NbNiIrPt intermetallic (Pmmm); AM05; formation energy: -0.48 eV/atom
hafnium zirconium molybdenum nitride HfZrMoN₂ (R3m); MS0; formation energy: -1.13 eV/atom
gallium aluminum antimonide Ga₄Al₃Sb₇ (R3m); DFT (PBEsol); formation energy: -0.12 eV/atom
MgCd2Se3 (Cc); PET-OMat-S (machine-learned potential); formation energy: -0.83 eV/atom
Hg3CdSSe3 (R3m); DFT (r2SCAN); formation energy: -0.24 eV/atom
Fr2NbSeBr5 (I4mm); PET-MAD-S 1.6 (machine-learned potential); formation energy: -1.61 eV/atom
Y3HfZn4 (P4/mmm); MACE-MPA-0 (machine-learned potential); formation energy: -0.30 eV/atom
HfNi₂Cu intermetallic (P4/mmm); DFT (r2SCAN); formation energy: -0.28 eV/atom
Ca2AlTaO6 (R-3); hybrid DFT (HSE06); formation energy: -3.17 eV/atom
zirconium vanadium boride Zr₂VB₄ (Immm); DFT (r2SCAN); formation energy: -0.72 eV/atom
Ba₄MgSn intermetallic (P4/mmm); DFT (PBEsol); formation energy: -0.27 eV/atom
ordered ZnS₀.₂₅Te₀.₇₅ (Pmm2); DFT (PBEsol); formation energy: -0.47 eV/atom